Q: What does r²SCAN+rVV10 give for a shorted capacitor of wurtzite Al0.67Sc0.33N (0001) on Pt(111) and under W-ended WN(0001) (8 cation planes thick, ordered alloy with zigzag chains of the rarer cation, fcc Pt and NiAs-type WN strained to fit the film, abrupt single-domain model, polarized toward the top interface, planes counted from the interface that the polarization points away from) (remark: not checked against measurements)?
A: The layer-resolved density of states at E_F for cation layer 1 is 0.021 per eV per cation, the layer-resolved density of states at E_F for cation layer 2 is 0.0034 per eV per cation, the layer-resolved density of states at E_F for cation layer 3 is 0.00037 per eV per cation, the layer-resolved density of states at E_F for cation layer 4 is 0.00012 per eV per cation, the layer-resolved density of states at E_F for cation layer 5 is 0.00038 per eV per cation and the layer-resolved density of states at E_F for cation layer 6 is 0.0019 per eV per cation.

Q: What does r²SCAN+rVV10 give for a shorted capacitor of wurtzite Al0.75Y0.25N (0001) between N-ended HfN(111) electrodes (8 cation planes thick, ordered alloy with zigzag chains of the rarer cation, rock-salt HfN strained to fit the film, abrupt single-domain model, planes counted from the interface that the polarization points away from) (remark: not checked against measurements; an electrode reconstructed)?
A: The layer-resolved density of states at E_F for cation layer 1 is 0.00082 per eV per cation, the layer-resolved density of states at E_F for cation layer 2 is 2.7e-05 per eV per cation, the layer-resolved density of states at E_F for cation layer 3 is 1.4e-05 per eV per cation, the layer-resolved density of states at E_F for cation layer 4 is 3.1e-06 per eV per cation, the layer-resolved density of states at E_F for cation layer 5 is 6.9e-06 per eV per cation and the layer-resolved density of states at E_F for cation layer 6 is 9.4e-05 per eV per cation.

Task: estimate the r²SCAN+rVV10 result for a wurtzite ZnO(0001) capacitor with shorted CoAl(110) electrodes (8 cation planes thick, CsCl-type CoAl strained to fit the film, single domain, planes counted from the interface that the polarization points away from) (remark: not checked against measurements; an interface reacted).
Answer: layer-resolved density of states at E_F for cation layer 1 0.033 per eV per cation, layer-resolved density of states at E_F for cation layer 2 0.0099 per eV per cation, layer-resolved density of states at E_F for cation layer 3 0.0081 per eV per cation, layer-resolved density of states at E_F for cation layer 4 0.0052 per eV per cation, layer-resolved density of states at E_F for cation layer 5 0.0027 per eV per cation and layer-resolved density of states at E_F for cation layer 6 0.0020 per eV per cation

Q: What does r²SCAN+rVV10 give for a shorted capacitor of wurtzite Al0.67Sc0.33N (0001) between Co(0001) electrodes (8 cation planes thick, ordered alloy with zigzag chains of the rarer cation, hcp Co strained to fit the film, abrupt single-domain model, planes counted from the interface that the polarization points away from) (remark: not checked against measurements; an electrode reconstructed)?
A: The layer-resolved density of states at E_F for cation layer 1 is 0.022 per eV per cation, the layer-resolved density of states at E_F for cation layer 2 is 0.0034 per eV per cation, the layer-resolved density of states at E_F for cation layer 3 is 0.00040 per eV per cation, the layer-resolved density of states at E_F for cation layer 4 is 9e-05 per eV per cation, the layer-resolved density of states at E_F for cation layer 5 is 0.00021 per eV per cation and the layer-resolved density of states at E_F for cation layer 6 is 0.00090 per eV per cation.

Task: estimate the r²SCAN+rVV10 result for a shorted BaTiO3-based FeCAP (P4mm phase, (001) orientation) with Pt(001) electrodes (17 cation planes thick, ending in TiO2, fcc Pt strained to fit the film, abrupt single-domain model, with Al in place of all the outermost cations at its top interface, polarized toward the top interface, reached by spontaneous reversal from the opposite polarity, planes counted from the interface that the polarization points away from) (remark: not checked against measurements).
Answer: layer-resolved density of states at E_F for cation layer 1 0.12 per eV per cation, layer-resolved density of states at E_F for cation layer 2 0.0082 per eV per cation, layer-resolved density of states at E_F for cation layer 3 0.011 per eV per cation, layer-resolved density of states at E_F for cation layer 4 0.00024 per eV per cation, layer-resolved density of states at E_F for cation layer 5 0.0011 per eV per cation and layer-resolved density of states at E_F for cation layer 6 1.5e-05 per eV per cation